| crystal | symmetry | system | theory | remark | result |
|---|---|---|---|---|---|
| CeRh2Ge2 | I4/mmm | (100) surface, 8.2 Å film | LDA+SOC | - | density of states within about 0.2 eV of the Fermi energy 2.070 states/eV per atom; highest spin magnetic moment among all atomic sites 0.482 μ_B; maximum absolute site-resolved orbital moment m$_{orb}$ 0.582 μ_B |
| (001) PbAl$_2$TiO$_6$ surface | C2/c | 5.5 Å thick layer | HSEsol+SOC | - | computed bandgap 4.4 eV |
| CaPdGa11 | P-1 | neutral Ga vacancy (10-fold site), 26-atom cell | r2SCAN meta-GGA | - | density of states within about 0.4 eV of the Fermi energy 0.327 states/eV per atom |
| (11$\bar{2}$0) ordered ZnS$_{0.25}$Se$_{0.75}$ surface | P3m1 | 3.9 Å thick layer | r2SCAN meta-GGA | - | ionization energy 6.3 eV |
| HfNi4Al3 | P4/mmm | neutral Al-on-Hf antisite, 32-atom cell | PBEsol+DMFT | - | largest lasting magnetic moment of any d shell in the paramagnetic regime 0.051 μ_B; largest instantaneous d-electron local moment 0.985 μ_B |
| (10$\bar{1}$0) HfMo$_2$N$_3$ surface | P6$_3$22 | 4.3 Å thick layer | WC | - | computed bandgap 0.0 eV |
| Ag5Cu3 | C2/m | (100) surface, 9.0 Å film | r2SCAN meta-GGA | - | density of states within about 0.2 eV of the Fermi energy 0.296 states/eV per atom |
| (11$\bar{2}$0) RhCu$_2$Al$_3$ surface | P$\bar{3}$m1 | 8.4 Å thick layer | PET-OMat-S (machine-learned potential) | - | surface energy 1.2 J/m2 |
| (001) ZrTa$_5$Ru$_6$ surface | P2/m | 20.4 Å thick layer | rMS-RPBEl | - | density of states within about 0.2 eV of the Fermi energy 0.672 states/eV per atom |
| Ni$_6$In$_2$N | P4/mmm | - | HSE06 hybrid DFT | - | density of states within about 0.4 eV of the Fermi energy 0.413 states/eV per atom |
| PtPd2Cu | Cmcm | (110) surface, 10.8 Å film | PET-OMAD-S (machine-learned potential) | - | surface energy 2.1 J/m2 |
| alpha-Ga$_2$O$_3$ | - | Cr$_{Ga}$ center, substituted fraction x = 1/16 | DFT (PBEsol) | - | cell spin magnetic moment 3 μ_B; highest spin magnetic moment among all atomic sites 2.496 μ_B |
| (100) BaMgAl$_2$Si surface | Imm2 | 9.0 Å thick layer | optB88-vdW | - | vacuum work function 3.3 eV |
| TiMnFeCo | F$\bar{4}$3m | - | TM | doubtful: it includes the strain energy of another functional's geometry | heat of formation -0.2 eV per atom |
| (101) Ca$_2$MgCu$_4$ surface | I4/mcm | 6.0 Å thick layer | HSE06 hybrid DFT | doubtful: it includes the strain energy of another functional's geometry | surface energy 0.8 J/m2 |
| Ba$_6$Mg$_5$Ag | Cmmm | - | r2SCAN meta-GGA | - | volume 40 Å^3/atom |